Computed values

Q: What does transition-state theory on r²SCAN+rVV10 give for bis(ethylcyclopentadienyl)ruthenium adsorbed on a full inhibitor layer of butyltrihydroxysilane (bound by Si(nBu)(OH)3 → SiC4H11O3* + H*; 2.8 per nm²) on methyl-terminated amorphous SiO2 with residual OH (2.8 Si-CH3 and 1.4 OH per nm²), a model of SiOCH (lateral cell area: 1.45 nm²) (remark: not checked against measurements; one patch of a glass that a learned potential made; the slab may have a lower form; with estimated vibrations)?
A: The Arrhenius activation energy of molecular desorption at 250 °C is 0.68 eV, the log10(A_des / s⁻¹) for molecular desorption at 250 °C is 18.2, the lg(k_des/s⁻¹), molecular desorption, T = 150 °C is 10.1, the lg(k_des/s⁻¹), molecular desorption, T = 250 °C is 11.7 and the lg(k_des/s⁻¹), molecular desorption, T = 350 °C is 12.7.

Q: What does transition-state theory on optB88-vdW//r²SCAN+rVV10 give for dimethylbis(methylcyclopentadienyl)hafnium adsorbed on a full inhibitor layer of acetic acid (bound by AcOH + NH2* → C2H3O2* + NH3; 4.3 per nm²) on a-Si3N4 with 4.3 NH2/nm² and 4.3 NH/nm² (lateral cell area: 1.16 nm²) (remark: not checked against measurements; one patch of a glass that a learned potential made; the slab has a lower form; with estimated vibrations)?
A: The Arrhenius activation energy of molecular desorption at 250 °C is 1.10 eV, the lg(k_des/s⁻¹), molecular desorption, T = 150 °C is 5.3, the lg(k_des/s⁻¹), molecular desorption, T = 250 °C is 7.8 and the lg(k_des/s⁻¹), molecular desorption, T = 350 °C is 9.5.